DFT results

When the reaction S-S + CH3OH → S-OCH3 + H-S of one molecule with one S-S bond in non-crystalline GeS2 (at one 2.06 Å bond picked for a low transition state, with the attacked S bonded to 1 S and 1 Ge, and the leaving S to 1 S and 1 Ge at an angle of 100° to the bond, before the molecule comes) is calculated with r2SCAN+rVV10 (remark: a learned potential made the glass), the Bader charge on the attacked S atom is -0.32 e and the partial charge (Bader) on the leaving S is -0.31 e.